Computed values

PBEsol run on copper dialuminide (I4/mcm), randomly distributed Hf_Al substitutional defects, Al-site fraction 18%, overall site fraction 11.9/100 finished: minimum Hf–Hf nearest-neighbor distance = 2.82 Å, shortest Hf–Cu distance = 2.57 Å, shortest Hf–Al distance = 2.72 Å, minimum Cu–Cu nearest-neighbor distance = 2.37 Å, shortest Cu–Al distance = 2.35 Å, minimum Al–Al nearest-neighbor distance = 2.60 Å